the aqueous cleavage of the Hf-O bond of Hf(OH)3-OHf(OH)3 (a cluster model of HfO2) by acid hydrolysis with H3O⁺, no further explicit waters, etchant at 1 mol/L, hydrolysis / ωB97M-V/SMD//B3LYP-D4 (remark: this method missed its lab check; the change with temperature is unreliable; the metal has fewer neighbors than in many solids, so may react far more easily than its film; the metal may hold too few waters; with so few waters the separated reactants lie too high, so the etchant seems too reactive; ωB97M-V's barriers on metals are below measured ones; forms with a further bridge, which can be much lower, were left out) / ΔG‡ at 80 °C (maximum rise in G from the reactants or any prior minimum) 68.1 kJ mol⁻¹ / log10 of the pseudo-first-order Eyring rate constant per bond in s⁻¹ at 80 °C and 1 mol/L etchant 2.8 / ΔG‡ at 160 °C (maximum rise in G from the reactants or any prior minimum) 69.7 kJ mol⁻¹ / log10 of the pseudo-first-order Eyring rate constant per bond in s⁻¹ at 160 °C and 1 mol/L etchant 4.5